Computed values

| crystal | case | theory | remark | result |
|---|---|---|---|---|
| Si0.5Ge0.5(100)-(2×1), with one Cl on each dimer atom | etch step (*Ge)2SiCl2 + HCl(g) → (*Ge)SiCl3 + *GeH (HCl breaking the Si-Ge back bond; once the site has reacted with 1 Cl2), at the Si that starts bonded to Cl at 2.03, Cl at 2.09, Ge at 2.37 and Ge at 2.43 Å, whose 2.37 Å bond breaks, 1.22 nm² cell | RPBE//r2SCAN+rVV10 | not checked against measurements; includes the strain of a crowded layer; one random arrangement of the alloy | adsorption energy E_ads before reaction (negative = exothermic) 0.09 eV; energy of reaction from isolated reactants to product at the most favorable site sampled -0.29 eV |
| a-SiO2 with a surface OH coverage of 4.1 per nm² | reaction O-H* + Mo(PhEt)2 → O-Mo(PhEt)(PhEt·H)* (Mo(PhEt)2 = bis(ethylbenzene)molybdenum) at a full inhibitor layer of trimethoxy(propyl)silane (bound by Si(nPr)(OMe)3 + H* → SiC5H13O2* + CH4O; 2.8 per nm²), less one molecule per cell,, 1.45 nm² cell | HSE06-D3(BJ)//r2SCAN+rVV10 | not checked against measurements; an unconfirmed saddle; one patch of a glass that a learned potential made; the slab has a lower form | energy of the transition state with respect to the separated reactants 0.93 eV; activation energy from the adsorbed state 1.86 eV; inhibitor-induced shift in transition-state energy (inhibited minus uninhibited surface, each at its best site) 1.02 eV |
| gaseous OSiMe3⁺ | singlet, rearranged, cation of: trimethylsiloxyl radical | ωB97X-D3(BJ) | - | distance between the closest pair of carbon and hydrogen atoms 1.097 Å; distance between the closest pair of silicon and carbon atoms 1.816 Å; internuclear separation R(Si–O) 1.573 Å |
| B2 ScAg | - | PBEsol + Boltzmann transport | the same calculation in r2SCAN missed its lab check | EMFP at 295 K (ρλ product / phonon-limited resistivity) 4.77 nm; current-weighted mean electron scattering length λ_mfp at 295 K 4.96 nm |
| Al2O3(0001) (α phase, clean surface) | surface O atom (bonded to 2 Al, and to Nb of the adsorbate; 0.3 Å above the adsorbate-free surface's top heavy atom) beside reacted NbCl5 (split into Cl4Nb (on Al and O) and Cl (on Al)), coverage 0.73 per nm² | r2SCAN on r2SCAN+rVV10 geometries | other products may be lower | ground-state Bader charge of O -1.32 e; atoms-in-molecules (AIM) charge on O with the core vacancy present and its charge counted -0.84 e |
| polar orthorhombic (Pca21) ZrO2 | (011) film at -1% biaxial strain, single domain, axis 1 the long one and 3 along the polarization as counted from fluorite | DFT (LDA) | not checked against measurements | stiffness coefficient C11 429 GPa; stiffness coefficient C22 410 GPa; stiffness coefficient C33 378 GPa; stiffness coefficient C23 140 GPa; stiffness coefficient C13 141 GPa; stiffness coefficient C12 183 GPa |
| interstitial Ga in amorphous AlN | charge +3, Fermi level at mid-gap, mean over cells' lowest sites | PBEsol on r2SCAN geometries | not checked against measurements; a learned potential made the glass | dissolution energy relative to bulk Ga 1.73 eV; E_sol (ref. free Ga atom) -1.34 eV |
| gaseous TaCl⁻ | anion of: tantalum monochloride | ωB97M-V//ωB97X-D3(BJ) | - | ground-state multiplicity 4 |
| GaN (wurtzite), La content 33.3% of cation sites | (0001) film at -2% biaxial strain, one quasi-random Ga32La16N48 cell | DFT-r2SCAN | not checked against measurements | longitudinal bulk acoustic wave velocity along the c axis, open circuit 5.81 km s⁻¹ |
| Rh(acac)(cod) adsorbed on Rh(111) precovered with 5.7 NH per nm² | 1.57 nm² cell, acac: acetylacetonate, cod: 1,5-cyclooctadiene | rev-vdW-DF2 | this method missed its lab check on clean surfaces | E_ad (negative = bound) -1.29 eV |
| interstitial Al in amorphous Y2O3 | charge +1, Fermi level at mid-gap, mean over cells' lowest sites | DD-PBE0 on r2SCAN geometries | not checked against measurements; a learned potential made the glass; charge or spin leaves the guest in some cells; the glass settled further in some cells | E_sol (ref. free Al atom) -4.67 eV |
| the gas-phase reaction HCl + Si(CH3)(OSiH3)3 → CH4 + SiCl(OSiH3)3 | second reactant: a molecular model of a methyl; surface modeled: a low-k organosilicate | ωB97M-V//ωB97X-D3(BJ) | not checked against measurements | ΔH‡ (298 K, singlet path, vs. separated reactants) 153.3 kJ/mol |